DFT results

With r²SCAN, we obtain for the (10-11) surface of rhombohedral Fe2Co3 intermetallic (R-3m, rhombohedral) (8.5 Å thick film) (remark: not the ground state) a magnetic moment of 2.22 μ_B/atom.
Calculations on a (110) slab of Ti2MoAl intermetallic (about 14 Å thick, with tantalum in place of the outermost titanium) with HSE06 yield a N(E) within ~0.2 eV of E_F of 0.437 states/eV per atom.
With HSE06+D3, we obtain for triclinic digallium pentatelluride (Ga2Te5) (P-1, triclinic) a volume of 32.5 Å³/atom.
Calculations on P substituting for N (site 1 of 3) in a sheet of CuB2C8N8 (1 in 8) with r2SCAN+D4 (remark: doubtful) yield a valence band maximum below the vacuum level of 6.99 eV.
Calculations on a neutral missing Al atom (v_Al) (6-fold site) in monoclinic SrLa2Ag2Al7 intermetallic (C2/m, monoclinic) (periodic cell with 36 atoms) with PBEsol yield a N(E) within ~0.4 eV of E_F of 0.495 states/eV per atom.
Calculations on neutral interstitial B (B_i) in tetragonal LaAl4 intermetallic (I4/mmm, tetragonal) (supercell of 25 atoms, under lanthanum-rich conditions) with BEEF-vdW yield a formation energy of 1.84 eV.
With HSE06, we obtain for a Pb-on-In substitution (Pb_In) in orthorhombic B2 Ga1 In1 P4 (Amm2, orthorhombic) (sublattice concentration 1/4) a calculated E_LUMO − E_HOMO of 0.000 eV.
With HISS, we obtain for a neutral Zn-on-Cd antisite (site 1 of 2) in Cd3ZnS4 (Amm2) (32-atom cell) a calculated largest spacing between adjacent energy levels near the Fermi level of 2.716 eV and a calculated E_LUMO − E_HOMO of 2.716 eV.
Calculations on SnPbCd8Se2Te8 (Cmmm) with r2SCAN-L (remark: doubtful: it includes the strain energy of another functional's geometry) yield a ΔE_f of -0.41 eV per atom.
Calculations on the tetragonal As1 Ga1 In2 Sb2 (100) surface (I-4m2, tetragonal) (6.6 Å thick film) with HISS+SOC yield a calculated electronic band gap of 0.71 eV.
Calculations on trigonal Pt4CuAg3Bi8 intermetallic (P-3m1, trigonal) with optB88-vdW (remark: doubtful: it includes the strain energy of another functional's geometry) yield a ΔE_f of -0.02 eV per atom.
With HSE12s, we obtain for a (100) film of HfTi2Al2 (about 7 Å thick (on the ordered crystal's own axes), with Ga for the outermost Al) a N(E) within ~0.2 eV of E_F of 0.747 states/eV per atom.